DFT results

With DFT (PBEsol), we obtain for CsRbMnHgF6 in P4/nmm (remark: doubtful) an average electron effective mass of 2.53 m_e.
Calculations on ZnN$_4$H$_8$Br$_2$ in No. 12 (+1% biaxial strain in the (001) plane) with DFT (r2SCAN) yield a longest Br–neighbour distance in the first coordination sphere of 2.524 Å and a strain along the (001) plane normal of -0.496 %.
Calculations on TiWSi$_2$ in No. 166 with DFT (r2SCAN) yield a DOS near E$_F$ (about ±0.2 eV) of 0.463 states/eV per atom and a mean carrier speed at the Fermi energy of 4.585 10⁵ m/s.
With PET-OMAD-S (machine-learned potential), we obtain for Cs2CuScCl6 in P-3m1 (on the lattice of Cs2CuAlCl6) (remark: without LO-TO splitting) a highest-frequency Γ mode without LO–TO splitting of 306 cm⁻¹.
Calculations on zinc-blende hafnium(IV) carbide in No. 216 (at 12 GPa) with MS2 yield a calculated minimum direct energy gap of 0.272 eV.
With AM05, we obtain for SiSn in I-4m2 (at 2 GPa) a DOS near E$_F$ (about ±0.2 eV) of 0.398 states/eV per atom and a mean carrier speed at the Fermi energy of 12.58 10⁵ m/s.
With PET-OMat-S (machine-learned potential), we obtain for Ga$_2$In$_3$PAs$_4$ in No. 160 (remark: without LO-TO splitting) a highest-frequency Γ mode without LO–TO splitting of 305 cm⁻¹.
With MS2, we obtain for a sheet of indium sesquiselenide a CBM depth below vacuum of 5.74 eV.